| formula | symmetry | system | theory | remark | result |
|---|---|---|---|---|---|
| NbW2MoSi8 | Cmmm | - | DFT (LDA) | - | density of electronic states g(E) within roughly 0.4 eV on either side of the Fermi level 0.213 states/eV per atom |
| In2Ga2AlAs5 | I-4m2 | - | DFT-PBEsol | - | C33 94.89 GPa; C44 43.95 GPa; Poisson's ratio (Voigt–Reuss–Hill average) 0.271; estimated Vickers hardness (empirical correlation) 5.182 GPa; longitudinal acoustic velocity (polycrystalline average) 4.603 km/s; shear sound speed (polycrystalline) 2.578 km/s |
| gamma′-Ni3Al | - | - | AM05 | without LO-TO splitting | top zone-centre optical mode 347 cm⁻¹ |
| ZnTaVO6 | P1 | - | DFT-PBEsol | - | B_0 28 GPa |
| CaRuAl2 | P4/mmm | - | hybrid DFT (HSE06) | - | C13 48.46 GPa; C33 132.5 GPa; C44 70.89 GPa; Poisson's ratio (Voigt–Reuss–Hill average) 0.197; longitudinal acoustic velocity (polycrystalline average) 6.436 km/s; shear sound speed (polycrystalline) 3.955 km/s |
| V2In | I4/mmm | - | DFT (LDA) | - | density of electronic states g(E) within roughly 0.2 eV on either side of the Fermi level 0.694 states/eV per atom; ⟨v_F⟩ 3.515 10⁵ m/s |
| SrInZn2Ga | Imm2 | - | PET-OMAD-S (machine-learned potential) | - | VRH shear modulus G 32.90 GPa; aggregate Young's modulus Y (VRH) 81.62 GPa; Poisson's ratio (Voigt–Reuss–Hill average) 0.240; longitudinal acoustic velocity (polycrystalline average) 3.906 km/s; shear sound speed (polycrystalline) 2.284 km/s; θ_D from the mean sound velocity 272.4 K |
| Nb2AsP | Pc | [100]–[010] shear strain: +3.6% | DFT-PBEsol | - | frequency of the lowest Γ-point optical mode (negative values denote imaginary frequencies) 136.8 cm⁻¹ |